First-principles data

Task: estimate the ωB97M-V/SMD//B3LYP-D4 result for the transition state in the aqueous cleavage of the B-O bond of [BF3-OH]⁻ by HF with H3O⁺ (3 further explicit waters, etchant at 1 mol/L, its parts already together, direct path with no adduct; at this point: B-F forms, B-O breaks and H transfer).
Answer: B–O(leaving group) Wiberg bond index 0.11, IAO net charge q(B) of the central atom 1.16 e, net atomic charge of the leaving O from IAO population analysis -0.72 e and Wiberg bond index (WBI) for the incipient B–F bond 0.12

Task: estimate the HSE06 result for a pair made of an O interstitial and an Al substitutional on Si in β-Si3N4 (charge +1, spin 1, about C1 symmetry, nucleus: Si with 4 N at 1.71 to 1.77 Å, 1.77 Å from the atom with the most spin).
Answer: N↑ − N↓ in the atom's Voronoi cell 0.001 electrons, local s-channel spin population (PAW-sphere projection) -0.003 electrons, atomic p spin population ρ_p (PAW sphere) -0.006 electrons and d-orbital spin population in the atom's PAW sphere 0.005 electrons

Q: What does r2SCAN-D4//ωB97X-D3(BJ) give for the gas-phase dissociative ionization e⁻ + Cu(nacnac)(CO) → Cu(nacnac) + CO⁺ + 2 e⁻ (nacnac: N,N'-dimethyl-2,4-pentanediiminato) (remark: not checked against measurements)?
A: The thermochemical reaction threshold ΔE(0 K) is 15.67 eV.

Task: estimate the TASK on r2SCAN+rVV10 geometries result for 2H-WSe2 (P63/mmc) with Nb on 12.5% of the W sites (2.0×10²¹ cm⁻³) (bulk layered crystal, periodic array of neutral dopants, at the undoped r2SCAN+rVV10 lattice, no spin-orbit coupling) (remark: not checked against measurements; the sampled k-points may miss some valleys).
Answer: valence band maximum relative to the Fermi level in the undoped crystal with the same hole density and a uniform neutralising background 0.468 eV

Q: What does HSE06 give for a H interstitial in α-Al2O3 (in the most stable geometry along its diffusion pathway) (remark: not checked against measurements)?
A: The minimum eigenvalue of the elastic dipole tensor P(q = -1), electron chemical potential at the VBM (positive for a defect that expands the host) is -6.3 eV, the middle eigenvalue of the elastic dipole tensor, charge state -1, E_F at the valence band maximum (positive for lattice expansion) is 16.5 eV and the largest principal value of the elastic dipole tensor in charge state -1 with the Fermi level at the VBM (positive for lattice expansion) is 16.5 eV.

Q: What does r2SCAN give for interstitial B at the metastable form of the coincidence interface of Al-terminated θ-CuAl2(001) with N-terminated WC-type TaN(0001) (one solute atom per 1.08 nm², matched at 3:15 surface cells, rotated by 15°, TaN strained by 0.1% and -3.7%) (remark: this method missed its lab check; an idealized interface, with no sites tried inside the TaN; the clean interface may be only metastable; a lower structure may exist; the fracture surfaces are metastable; the conductor would break within itself first)?
A: The free-surface minus interface segregation energy per solute atom (Rice-Wang, negative = embrittling), with the solute on the CuAl2 fracture surface is -0.26 eV and the W_sep(segregated) − W_sep(clean) per unit area, solute on the CuAl2 fracture surface is -0.04 J/m^2.

Task: estimate the RPBE//rev-vdW-DF2 result for the reaction CHCCHCHCCH* + O* → CHCCHCHCC* + OH* on the Mo(111) surface (remark: not checked against measurements).
Answer: reaction energy with each species adsorbed separately 0.11 eV

Task: estimate the transition-state theory on r2SCAN+rVV10 result for the reaction Si-N + NH3 → Si-NH2 + H-N of one molecule with one Si-N bond in amorphous Si52N56H16 (a model of Si-rich SiN:H at 13 at.% H concentration) (at one 1.83 Å bond picked for a low product, with the attacked Si bonded to 3 N and 1 Si, and the leaving N to 3 Si at angles of 114° and 125° to the bond) (remark: not checked against measurements; the glass is a bond-switching model; no tunnelling or back reaction).
Answer: pre-exponential factor including the ZPE term at 900 °C (log10 of the value in s⁻¹) 13.1

Task: estimate the PBEsol + non-self-consistent spin-orbit coupling on rescaled r2SCAN geometries result for a free-standing 1.05 nm thick (110) film of RuAl (space group Pm-3m) (5 atomic layers, 300 K, current along [001]) (remark: not checked against measurements; functionals differ widely on its moments).
Answer: G_ball/W 15.8 G₀/nm, area-normalized ballistic conductance 1.16 ×10¹⁵ S/m², specific ballistic conductance (G/A) divided by its bulk value 0.919 and conductivity normalised by its bulk value at the same constant τ 0.650

Task: estimate the r2SCAN result for an O atom (bonded to 1 In and 2 Ga at 1.85 to 2.09 Å) in amorphous InGaZnO4 (defect-free, quenched sample 7) (remark: such values missed their lab check; a learned potential made the glass).
Answer: ¹⁷O quadrupolar coupling constant C_Q 7.09 MHz and asymmetry parameter of the nuclear quadrupole interaction 0.02

Task: estimate the r2SCAN+rVV10 result for the ligand transfer F* + SOCl2 → Cl* + SOFCl, which hands Cl to a top Hf atom (originally bonded to 6 F) on HfF4(100) (1.52 nm² cell).
Answer: transition-state Bader charge of the reacting Hf atom 2.87 e, transition-state Bader charge of the reacting F atom -0.69 e, transition-state Bader charge of the reacting S atom 1.97 e and transition-state Bader charge of the reacting Cl atom -0.60 e

Q: What does HSE06 on r2SCAN geometries give for an O atom (bonded to 3 In; to 2 In and 1 Zn without the defect; 1.68 Å from the defect) at an O vacancy (charge +2; the missing O was bonded to 4 In; nearest metals In at 2.1 Å, In at 2.3 Å, In at 2.3 Å, In at 2.6 Å and Zn at 3.0 Å) in amorphous indium zinc oxide with an atomic In:Zn ratio of 1:1 (remark: such values missed their lab check; a learned potential made the glass)?
A: The ¹⁷O quadrupolar coupling constant C_Q is -4.49 MHz.

Q: What does scalar-relativistic r2SCAN give for the cobalt–indium neutral-atom pair in isolation (lowest-energy electronic solution found)?
A: The E_HOMO at R = 1.3 Å is -4.03 eV, the E_HOMO at R = 1.4 Å is -3.96 eV, the E_HOMO at R = 1.5 Å is -4.08 eV, the E_HOMO at R = 1.6 Å is -4.21 eV, the E_HOMO at R = 1.8 Å is -4.03 eV and the E_HOMO at R = 2 Å is -4.17 eV.

Q: What does RPBE//r2SCAN+rVV10 give for the reaction Li* + pyridine(g) → Li(py)* (py = pyridine) at a top Li atom (originally bonded to 5 F) on LiF(100) slab (1.18 nm² supercell) (remark: not checked against measurements)?
A: The ligand-uptake reaction energy is -0.04 eV.

Q: What does ωB97X-D3(BJ) give for gaseous YBr3 (name: yttrium tribromide)?
A: The vibrational wavenumber in the harmonic approximation (mode 1 out of 6, lowest first) is 37 cm-1, the vibrational wavenumber in the harmonic approximation (mode 2 out of 6, lowest first) is 51 cm-1, the vibrational wavenumber in the harmonic approximation (mode 3 out of 6, lowest first) is 52 cm-1, the vibrational wavenumber in the harmonic approximation (mode 4 out of 6, lowest first) is 213 cm-1, the vibrational wavenumber in the harmonic approximation (mode 5 out of 6, lowest first) is 309 cm-1 and the vibrational wavenumber in the harmonic approximation (mode 6 out of 6, lowest first) is 309 cm-1.

Task: estimate the binary-encounter-Bethe (BEB) theory on Hartree-Fock orbitals with an ωB97M-V threshold result for gaseous AlMe3(thf) (name: trimethyl(tetrahydrofuran)aluminium) (remark: not checked against measurements).
Answer: total EI cross section (10 eV) 0.490 Å², total EI cross section (12 eV) 1.28 Å², total EI cross section (15 eV) 3.35 Å², total EI cross section (20 eV) 8.45 Å², total EI cross section (30 eV) 16.0 Å² and total EI cross section (50 eV) 22.3 Å²